Computed values

Task: estimate the r2SCAN+rVV10 result for triclinic C15H16N4O (P-1, no. 2).
Answer: mean atomic volume 8.9 Å3/atom

Q: What does r2SCAN+rVV10 give for monoclinic Li2YScTe4 (P2/m, no. 10)?
A: The Te 5p-band center vs. VBM (occupied states) is -2.19 eV.